Computed values

| Compound | Symmetry | Theory | net magnetic moment μ [μB per atom] |
|---|---|---|---|
| LaB2C | Pbam, #55 | r²SCAN | 0.00 |